Computed values

crystal	symmetry	system	method	remark	result
sulfur substituted for silicon at the (113) twin boundary in C54-structured TiSi$_{2}$	-	one solute atom per 0.72 nm², with a the shortest axis and c the longest	RPBE	not checked against measurements; the fracture surfaces are metastable	Rice-Wang ΔW$_{sep}$ per solute, most favorable free-surface site on either side of the fracture (< 0 embrittling) -1.46 eV
clean Si(001)-(2×1)	-	reaction SiH3CH3(g) → SiH2CH3* + H* (dissociative adsorption; SiH2CH3 goes to the Ge atom and H to the Si atom) at the two atoms of one dimer (bare Si and bare Ge), 2.36 nm² cell	transition-state theory on rev-vdW-DF2//r2SCAN+rVV10	r2SCAN+rVV10 missed its lab check on barriers	log₁₀ of the rate of crossing the barrier from the gas, per free site, in s⁻¹, at p = 1 Torr and T = 400 °C 2.0; log₁₀ of the rate of crossing the barrier from the gas, per free site, in s⁻¹, at p = 1 Torr and T = 600 °C 2.0; log₁₀ of the rate of crossing the barrier from the gas, per free site, in s⁻¹, at p = 1 Torr and T = 800 °C 2.1; log₁₀ of the rate of crossing the barrier from the gas, per free site, in s⁻¹, at p = 1 Torr and T = 1000 °C 2.1; log10 of the rate coefficient in s⁻¹ for crossing the barrier out of the adsorbed state at 400 °C 8.7; log10 of the rate coefficient in s⁻¹ for crossing the barrier out of the adsorbed state at 600 °C 9.6
first transition state in the aqueous oxidation of the Si-C bond of Si(OH)3-CH3 (a cluster model of a low-k organosilicate) by H2O2 with F⁻	-	3 further explicit waters, etchant at 1 mol/L, its parts already together, multistep oxidation; at this point: Si-O forms and H transfer	ωB97M-V/SMD//B3LYP-D4	-	Wiberg bond index (WBI) for the Si-C bond to the departing group 0.79; q$_{IAO}$(central Si) 1.78 e; charge of the departing C atom in the intrinsic atomic orbital basis -0.92 e; Wiberg index for the partially formed Si-O bond 0.26
amorphous multicomponent oxide with In, Ga and Zn cations in a mole ratio of 3:1:2	-	O atom (bonded to 3 In and 1 Zn; 2.78 Å from the defect) at interstitial H (charge -1; as H on metal; nearest metals In at 1.8 Å, Zn at 1.8 Å, In at 2.8 Å, Zn at 2.8 Å and Zn at 3.0 Å)	r2SCAN meta-GGA	such values missed their lab check; a learned potential made the glass; usually not the lowest form at this charge; includes a lasting rearrangement of the glass	C_Q (e²qQ/h) of ¹⁷O 3.55 MHz; asymmetry parameter η of the electric field gradient tensor 0.43
monoclinic HfO2	P21/c	Al on Hf's site next to a vacancy of O, charge +1, on the O site with 3 Hf at 2.04 to 2.14 Å	r2SCAN meta-GGA	such values missed their lab check, which had only other elements; the frozen core may make Hf's shifts 10 to 20% too large	initial-state Hf 4f core-level binding energy shift relative to the pristine crystal for an atom 3.1 Å from the defect center 0.14 eV; initial-state Hf 4f core-level binding energy shift relative to the pristine crystal for an atom 3.2 Å from the defect center 0.23 eV; initial-state Hf 4f core-level binding energy shift relative to the pristine crystal for an atom 3.3 Å from the defect center 0.44 eV; initial-state Hf 4f core-level binding energy shift relative to the pristine crystal for an atom 5.8 Å from the defect center 0.43 eV
2H-MoS$_{2}$	-	H-N pair (H$_\text{i}$–N$_\text{S}$), 2H polytype, at the measured lattice, charge 0, atom: Mo with 1 N at 2.09 Å and 5 S at 2.40 to 2.41 Å, 2.1 Å from the defect	HSE06 ΔSCF on r2SCAN geometries	such values missed their lab check, which had only other elements	ΔE$_{B}$(Mo 3d) relative to the perfect crystal 0.08 eV
neutral Cu atom interacting with a neutral Os atom in vacuum	-	lowest electronic state found	scalar-relativistic r2SCAN	-	energy of the next electron configuration found above the lowest at 1.2 Å separation 0.01 eV; energy of the next electron configuration found above the lowest at 1.3 Å separation 0.11 eV; energy of the next electron configuration found above the lowest at 1.4 Å separation 0.16 eV; energy of the next electron configuration found above the lowest at 1.5 Å separation 0.03 eV; energy of the next electron configuration found above the lowest at 1.6 Å separation 0.05 eV; energy of the next electron configuration found above the lowest at 1.8 Å separation 0.03 eV
initially bare m-ZrO$_{2}$($\bar{1}$11) at an oxygen replacement density of 6.8 nm⁻², with 2 Cl taking the place of each O	-	1.33 nm² cell	r2SCAN+rVV10	a rebuilt layer, which a real surface needn't reach	mean net atomic charge (Bader) before modification, surface Zr that gains 2 added Cl neighbours 2.65 e; avg. Bader partial charge, surface Zr carrying 2 added Cl, after modification 2.61 e; mean d(Zr–O) of intact back bonds, pre-modification, surface Zr receiving 2 added Cl 2.180 angstrom; mean interatomic distance along intact Zr–O back bonds in the modified surface, for surface Zr binding 2 added Cl 2.123 angstrom
tin-oxo resist model compound Sn(CH$_{3}$)(OH)$_{2}$-OSn(OH)$_{2}$CH$_{3}$ undergoing Sn–O cleavage by HF in aqueous medium	-	3 further explicit waters, etchant at 1 mol/L, a path on which the metal first binds the new group	ωB97M-V/C-PCM//B3LYP-D4	this method missed its lab check; no saddle was found, so a constrained structure stands in for it; includes the metal's uptake of water; the metal may hold too few waters; forms with a further bridge, which can be much lower, were left out	relative Gibbs energy of TS4 (Sn-O bond breaking, 25 °C, separated reactants set to zero) 5.3 kJ/mol
surface reaction CpAl(CH$_{3}$CH(CH$_{2}$)CH$_{3}$)2(ads) → Al(CH$_{3}$CH(CH$_{2}$)CH$_{3}$)2(ads) + Cp(ads) on Al/Co-terminated CoAl(110)	-	-	RPBE//rev-vdW-DF2	the barrier may be too low, as DFT didn't follow the whole path	reaction barrier measured from the adsorbed reactant 0.07 eV; E$_{TS}$ − E(gas-phase reactant) -0.32 eV
gaseous ReI	-	name: rhenium monoiodide	ωB97M-V//ωB97X-D3(BJ)	a ground state's spin is unsure	electronic energy at spin multiplicity 5 referenced to multiplicity 7 0.01 eV
rutile TiO$_{2}$	P4$_{2}$/mnm, #136	Ti vacancy, charge 0, spin 1, about C1 symmetry, nucleus: Ti with 6 O at 1.80 to 2.06 Å, 4.04 Å from the atom with the most spin	PBEsol on HSE06 geometries	the state is in doubt; the sign means little, as η is near 1	C$_{Q}$(⁴⁷Ti) -23.6 MHz